First-principles data

underdense amorphous InGaZnO4 of density 5.53 g/cm³, O atom (neighbours Ga at 1.81 Å (which has 5 O), Zn at 1.92 Å (4 O), Zn at 1.93 Å (4 O); 3.36 Å from the defect) at an O vacancy (charge 0; the missing O was bonded to 2 In and 1 Ga; nearest metals Ga at 1.2 Å, In at 1.8 Å, In at 2.6 Å, Ga at 3.3 Å and Zn at 3.6 Å) by DFT (r2SCAN) (remark: such values missed their lab check; a learned potential made the glass; the sign means little, as η is near 1) → ¹⁷O C_Q 3.57 MHz, asymmetry parameter η of the electric field gradient tensor 0.97